We ran transition-state theory on r2SCAN+rVV10 on the reaction O-H* + MoO2(acac)2 → O-MoO2(acac)* + Hacac (MoO2(acac)2 = bis(acetylacetonato)dioxomolybdenum) on amorphous Ta₂O₅ with 4.7 OH per 100 Å² of surface (1.27 nm² slab cell, gas phase at 10 Pa) (remark: this method missed its lab check on sticking probabilities; a higher saddle may lie on the way; a lower path may exist; one patch of a glass that a learned potential made; the slab has a lower form) and found that its log₁₀ of the net reaction rate per surface site (s⁻¹) at 150 °C, side reactions ignored is 4.2, its log₁₀ of the net reaction rate per surface site (s⁻¹) at 250 °C, side reactions ignored is 4.1, its log₁₀ of the net reaction rate per surface site (s⁻¹) at 350 °C, side reactions ignored is 4.1 and its log₁₀ of the net reaction rate per surface site (s⁻¹) at 450 °C, side reactions ignored is 4.0.

When a Zr atom (bonded to 4 N, and to O of the surface) of intact adsorbed Zr(NMe2)4 on a-InGaZnO₄ functionalized with OH at 6.9 groups/nm² (at a coverage of 0.86/nm²) is calculated with PBEsol ΔSCF on r2SCAN+rVV10 geometries (remark: not checked against measurements; one small patch, and a learned potential made the glass; the surface is metastable, as it has a lower form; at best metastable, as a reacted form is lower; less sure for a transition metal in a compound), the core-level Zr 3d5/2 binding-energy shift (relative to Zr bonded to 4 N in gaseous Zr(NMe2)4) is 0.15 eV.

We ran r2SCAN ΔSCF on r2SCAN+rVV10 geometries on a surface Cu atom (bonded to 9 Cu, and to N of the adsorbate; 0.1 Å above the adsorbate-free surface's top heavy atom) beside intact adsorbed 1,2,4-triazole on pristine Cu(111) (at a coverage of 1.14/nm²) (remark: its lab check passed, but had no case like this) and found that its Cu 2p3/2 BE (vs. E_F, one-point calibration to experiment) is 932.59 eV, its XPS chemical shift of Cu 2p3/2 from the substrate component is -0.21 eV, its initial-state term of ΔE_B(Cu 2p3/2) relative to the substrate line is -0.08 eV and its final-state contribution to the Cu 2p3/2 core-level shift relative to the substrate peak is -0.13 eV.

When the band of the antisymmetric C-H stretch of CH3 bonded to N (one mode per cell) at the reacting site after the step Si-H* + Hf(NEtMe)4 → Si-NEtMe* + HfH(NEtMe)3 on Si(100)-(2×1)-H phase with all dimers doubly occupied as H–Si–Si–H (lateral cell size 1.2 nm²) is calculated with rev-vdW-DF2 (remark: the product may have lower forms), the average bond length for the stretching mode is 1.102 angstrom.